formula & space group & functional & Nb$_2$O$_5$–Ta$_2$O$_5$ mixing energy (C2/c endmembers as reference) [meV/atom] \\
\hline
triclinic Nb$_3$O$_{10}$Ta & P1 & MACE-MPA-0 (machine-learned potential) & -0.584 \\